First-principles data

At the DFT (r2SCAN) level, an O atom (bonded to 4 In; to 3 In without the defect; 3.21 Å from the defect) at an O vacancy holding one H (charge +1; as H on metal; the missing O was bonded to 3 In and 1 Ga; nearest metals In at 2.1 Å, In at 2.4 Å, In at 2.5 Å, Ga at 3.2 Å and Ga at 3.4 Å) in amorphous In-Ga-O with In:Ga = 3:1 (remark: such values missed their lab check; a learned potential made the glass; includes a lasting rearrangement of the glass) shows a nuclear quadrupole coupling constant C_Q of ¹⁷O of -2.96 MHz and a quadrupolar asymmetry parameter η_Q of 0.68.

At the HSE06 + transition-state theory with a kT/h prefactor level, the •Ga≡N3 defect near the interface of Si3N4 on polar-face GaN (0.6 Å into the GaN from interface 1, the Ga face, (0001), of GaN against Si3N4, total charge 0, reaction: Ga-H → bare Ga + H on a nearby anion) (remark: one path at one site in one model; not checked against measurements) shows a log₁₀ of the forward reaction rate (s⁻¹) including zero-point energy at 125 °C of -7.2, a log₁₀ of the forward reaction rate (s⁻¹) including zero-point energy at 400 °C of 1.3, a log10(k_rev/s⁻¹) with zero-point energy correction at 125 °C of 10.8 and a log10(k_rev/s⁻¹) with zero-point energy correction at 400 °C of 11.9.

At the DFT (LDA) level, Ca-doped polar orthorhombic ZrO2 (Pca2₁) with Ca on 3.12% of cation sites and charge-compensating vacancies on 1.56% of O sites ((001) film, biaxial strain ε = +1%, one quasi-random cation arrangement in a Zr31CaO63 cell) (remark: not checked against measurements) shows an a-axis lattice parameter of 5.266 Å, a lattice parameter b of 5.070 Å and a lattice parameter c of 5.016 Å.

According to DFT (r2SCAN), an O atom (bonded to 3 In and 1 Zn; 3.40 Å from the defect) at an O vacancy (charge +2; the missing O was bonded to 1 In, 1 Ga and 2 Zn; nearest metals Zn at 1.9 Å, In at 2.4 Å, Zn at 2.8 Å, Ga at 2.8 Å and Ga at 3.6 Å) in amorphous indium gallium zinc oxide with an atomic ratio of In:Ga:Zn = 2:1:1 (remark: not checked against measurements; a learned potential made the glass; includes a lasting rearrangement of the glass; without the cell's charged background, about 0.2 eV higher per unit of positive charge; with the core hole its sign may differ) has an O 1s binding energy shift in the initial-state approximation, relative to the O mean in the pristine film of 0.09 eV and a ΔE_B(O 1s, initial state) with respect to the same site in the defect-free cell of -0.12 eV.

According to rev-vdW-DF2, solid Mo(C5H4tBu)2Br2 (crystalline molecular solid of P21212 symmetry, 2 formula units per primitive unit cell) (remark: this method missed its lab check on differences between like compounds) has a ΔZPE of sublimation of -2.9 kJ/mol.

According to ωB97M-V//ωB97X-D3(BJ), the gas-phase dissociation Sn(tBu)(NMe2)3⁻ → Sn(tBu)(NMe2)2⁻ + NMe2 (remark: not checked against measurements) has an E_diss at 0 K of 0.54 eV.

At the HSE06 ΔSCF on r²SCAN+rVV10 geometries level, a C atom (bonded to H and 2 O, and to O of the surface) of intact adsorbed HCOOH on MgO(100) (clean surface) (areal coverage of 0.71 per square nanometer) (remark: not checked against measurements; at best metastable, as a reacted form is lower) shows a ΔBE(C 1s) vs. C bonded to H and 2 O in HCOOH(g) of -2.57 eV.

At the optB88-vdW//r²SCAN+rVV10 level, the reaction [CH2O3S]H* + RuO4 → [CH2O3S]ORuO2(OH)* at a full inhibitor layer of methanesulfonic acid (bound by MeSO3H + OH* → CH3SO3* + H2O; 0.7 per nm²) on methylated a-SiO2 (SiOCH model) with 2.8 Si-CH3 and 1.4 OH per nm² (A = 1.45 nm² per cell) (remark: not checked against measurements; one patch of a glass that a learned potential made; the slab may have a lower form) shows a reaction energy from the separated reactants to the adsorbed products of -0.67 eV.

At the r²SCAN+rVV10 level, the reaction La-O + HF → La-F + H-O of one molecule with one La-O bond in amorphous LaAlO3 (lowest found in a search over such bonds) (remark: this method missed its lab check on reaction energies; a learned potential made the glass; the search is unsure in glasses with a metal; the attacked bond doesn't fully break) shows a ΔE_rxn (vs. free molecule + empty glass, negative = favourable) of -2.62 eV.

According to transition-state theory with Eckart tunneling on ωB97M-V//ωB97X-D3(BJ), the gas-phase reaction Ru(chd)(CO)2 + Si(NH2)4 → RuH(NHSi(NH2)3)(chd)(CO)2 (second reactant: a molecular model of an amino group; surface modeled: silicon nitride; chd: 1,3-cyclohexadiene) (remark: not checked against measurements) has a common logarithm of the high-pressure limiting rate coefficient in cm³ molecule⁻¹ s⁻¹ at 100 °C of -26.2, a common logarithm of the high-pressure limiting rate coefficient in cm³ molecule⁻¹ s⁻¹ at 200 °C of -24.0, a common logarithm of the high-pressure limiting rate coefficient in cm³ molecule⁻¹ s⁻¹ at 300 °C of -22.6 and a common logarithm of the high-pressure limiting rate coefficient in cm³ molecule⁻¹ s⁻¹ at 400 °C of -21.5.

At the ωB97M-V//ωB97X-D3(BJ) level, the gas-phase dissociative electron attachment e⁻ + InCl(NH3) → In(NH3)⁻ (as loosely held pieces) + Cl (remark: not checked against measurements) shows a reaction threshold energy from thermochemistry at 0 K of 4.46 eV.

At the r²SCAN+rVV10 level, a free-standing (011) slab of polar orthorhombic (Pca21) HfO2 with 8 cation layers (polar axis along c, 1 HCl adsorbed on each surface per 37 Å² cell) (remark: not checked against measurements; it may have no barrier to the lower form; only metastable) shows an effective coordination number CN_eff for cation plane 7, starting from the surface with positive polarization charge of 6.4 and an effective coordination number CN_eff for cation plane 8, starting from the surface with positive polarization charge of 5.8.

According to RPBE//r²SCAN+rVV10, the reaction AsH2C(CH3)3(g) → AsHC(CH3)3* + H* (dissociative adsorption) at two bonded surface atoms (bare Si and bare Si) on otherwise H-covered Si(110) (1.25 nm² cell) (remark: r2SCAN+rVV10 missed its lab check on barriers) has an E_a from the adsorbed state of 0.42 eV, a ΔE_TS with reactants at infinite separation as reference of 0.18 eV and a reverse reaction barrier of 1.52 eV.

At the hybrid DFT (HSE06) level, W on In's site in InGaZnO4 in P2/m (with its cations ordered, in its lowest form at each charge) (remark: the supercell may bias an open shell's anisotropy; not checked against measurements) shows a shift of the defect formation energy on -1.5% hydrostatic volume change, q = +2, Fermi level pinned at the valence band maximum of 48 meV, a shift of the defect formation energy on +1.5% hydrostatic volume change, q = +2, Fermi level pinned at the valence band maximum of -52 meV, a ΔE_form (-2% biaxial strain, (001) plane, q = +2, E_F at VBM) of -381 meV, a ΔE_form (+2% biaxial strain, (001) plane, q = +2, E_F at VBM) of 405 meV, a strain-induced shift in formation energy for charge state q = +2 with E_F at the valence band maximum, uniaxial stress along [100], ε = -1% of -42 meV and a strain-induced shift in formation energy for charge state q = +2 with E_F at the valence band maximum, uniaxial stress along [100], ε = +1% of 43 meV.

At the DFT (LDA) level, tetragonal (P42/nmc) HfO2 with La on 6.25% of the cation sites and compensating vacancies on 1.56% of the O sites (clamped to the polar phase's (111) plane at +2% biaxial strain, in its own lowest orientation, one quasi-random Hf30La2O63 cell) (remark: not checked against measurements; the tetragonal cell is distorted, and is tetragonal only on average) shows a shortest edge length of the pseudo-cubic unit cell of 5.073 Å, an intermediate pseudocubic lattice parameter of 5.101 Å and a largest pseudocubic lattice parameter of 5.159 Å.

According to ωB97M-V//ωB97X-D3(BJ), gaseous Co(CH3N(CH3)CH2CHN(CH3)CH3)Cl2 (remark: spin-contaminated) has an energy of the quintet relative to the triplet of 20.2 kJ/mol.

At the r²SCAN-D4/SMD//B3LYP-D4 with 12 explicit outer waters level, the aqueous equilibrium [MoO3(OH)]⁻ + H3PO4 + H2O ⇌ [MoO2(HPO4)(OH)(H2O)2]⁻ (ligand, in any protonation state: phosphate) (remark: not checked against measurements, and ωB97M-V/SMD's mean absolute error on binding constants is 1.8 log units) shows a log10 equilibrium constant (25 °C) of -1.0.

At the ωB97M-V//ωB97X-D3(BJ) level, CoF(CO)⁺ → CO⁺ + CoF (gas phase) (remark: not checked against measurements; a ground state's spin is unsure; spin-contaminated) shows an E_diss at 0 K of 7.19 eV.

At the CCSD(T)//ωB97X-D3(BJ) level, H atom elimination from GeH3 upon gas-phase electron capture to leave the GeH2⁻ anion (remark: not checked against measurements) shows a reaction threshold energy from thermochemistry at 0 K of 1.38 eV.

At the RPBE//PBE0-D3(BJ) level, the gas-phase reaction CH3CH(CH3)NCHCH3 → CH3CHNCHCH3 + CH3 (remark: not checked against measurements) shows an enthalpy of reaction at 298 K of 263.6 kJ/mol.

According to scalar-relativistic CCSD(T), an isolated neutral Cr–Sn atom pair (state: lowest found, energy reference: free atoms) (remark: not checked against measurements; less sure, as one determinant describes the pair poorly) has an interaction energy at a separation of 1.3 Å of 46.92 eV.

According to DFT (r2SCAN), Co on B's site in BN in F-43m (in its lowest form at each charge) (remark: not checked against measurements) has a relaxation volume in charge state +1 with the Fermi level at the valence band maximum of 7.7 Å^3, a relaxation volume in charge state +1 with the Fermi level at the conduction band minimum of 8.3 Å^3, a biaxial strain coefficient of the defect formation energy ((001) plane, tensile positive), lowest value over all orientations, charge state +1, Fermi energy at the valence-band edge of -345 meV/%, a largest (most positive) strain derivative of the formation energy among defect orientations, (001) biaxial tension, charge state +1, Fermi level at the valence band maximum of -274 meV/%, a lowest slope of formation energy vs. tensile strain among defect orientations, uniaxial stress along [110], charge +1, Fermi level at the valence band maximum of -226 meV/% and a max. dE_f/dε over orientations (uniaxial stress ∥ [110], tensile ε > 0, q = +1, E_F = E_VBM) of -121 meV/%.

At the r²SCAN-D4//ωB97X-D3(BJ) level, dissociative ionization of gaseous GaCl2(PH3) to GaCl2⁺ + PH3 + 2e⁻ by electron impact (remark: not checked against measurements) shows a reaction threshold energy from thermochemistry at 0 K of 8.79 eV.

At the r²SCAN-D4//ωB97X-D3(BJ) level, ion-pair production in the gas phase (e + MgF(NH2) → Mg(NH2)⁺ + F⁻ + e) (remark: not checked against measurements) shows a reaction threshold energy from thermochemistry at 0 K of 9.85 eV.

According to DFT (r2SCAN), aluminum-on-copper-site plus copper monovacancy pair in monoclinic CuAl in C2/m, no. 12 (β = 125°) (remark: not checked against measurements; a lower path may exist) has a saddle-point volume minus initial-state volume for a jump along b of 1.8 Å^3, a Vineyard attempt frequency along b of 41 THz and a magnitude of the imaginary frequency at the saddle point along b of 3.3 THz.

According to PBE0-D3(BJ), the gas-phase reaction MgCp2(NH3) → MgCp2 + NH3 (remark: not checked against measurements) has a BDE_298 of 35.1 kJ/mol and a reaction entropy at a temperature of 298 K and a pressure of 1 bar of 109 J/(mol K).

According to r²SCAN+rVV10, bis(ethylcyclopentadienyl)ruthenium adsorbed on clean a-Al2O3 surface (A = 1.11 nm² per cell) (remark: includes a rearrangement of the surface; one patch of a glass that a learned potential made) has a d_min(C_molecule–Al_surface) of 2.55 Å and a net Bader charge of the adsorbed molecule of 0.08 e.

According to rev-vdW-DF2, Al(acac)(CH3) adsorbed on Al-terminated θ-CuAl2(001) (acac: acetylacetonate) has a shortest bond from adsorbate Al to surface Al of 2.67 Å, a nearest surface Al distance from adsorbate C of 2.17 Å, a nearest surface Al distance from adsorbate O of 1.86 Å, an intramolecular Al–C bond length of the adsorbed species of 1.96 Å, a d_max(C-C) within the adsorbate of 1.52 Å and a longest intra-adsorbate Al-O bond length of 1.87 Å.

According to RPBE//rev-vdW-DF2, the conversion of adsorbed Mo(CH2CHCH2)4 and adsorbed oxygen into adsorbed Mo(CH2CHCH2)3(CH2CHCH) and adsorbed OH on Mo(110) has an E_TS − E_IS, with the reactants adsorbed separately as the initial state of 1.51 eV.

At the rev-vdW-DF2 level, an ordered monolayer of the carboxylic acid C3H6O2 (R-COOH → RCOO* + ½ H2, R = ethyl) on bare W(110) (4.04 molecules per nm², 2 per cell) (remark: this kind of calculation missed its lab check; such changes were mostly too negative) shows a change in work function after coating (Δφ) of -1.91 eV.

According to DFT (LDA), magnesium-doped ZrO2, monoclinic P21/c polymorph, 3.12% cation-site substitution, 1.56% of O sites vacant as compensation (in-plane lattice fixed to the polar phase's (001) plane at -3% biaxial strain, most stable orientation of this phase, one Zr31MgO63 special quasirandom structure) (remark: not checked against measurements) has a direction-averaged clamped-strain static permittivity of 17.9, a static permittivity normal to the film at fixed strain, with its long axis along the film's normal and its twofold axis in the film's plane of 15.5, a mean electronic dielectric constant of 5.26, an ε_min^S (static, smallest principal value) of 15.4, an intermediate principal static κ at fixed strain of 18.7 and a largest eigenvalue of the static dielectric tensor at fixed strain of 19.7.

According to DFT (r2SCAN), an O atom (neighbours Ga at 1.89 Å (which has 5 O), Ga at 1.90 Å (4 O), Ga at 1.93 Å (4 O); 3.84 Å from the defect) at an O vacancy (charge +2; the missing O was bonded to 3 Ga; nearest metals Ga at 1.7 Å, Ga at 2.0 Å, Ga at 2.0 Å, Ga at 3.0 Å and Ga at 3.5 Å) in amorphous Ga2O3 (remark: such values missed their lab check; a learned potential made the glass; includes a lasting rearrangement of the glass) has a nuclear quadrupole coupling constant C_Q of ¹⁷O of 6.89 MHz and a quadrupolar asymmetry parameter η_Q of 0.25.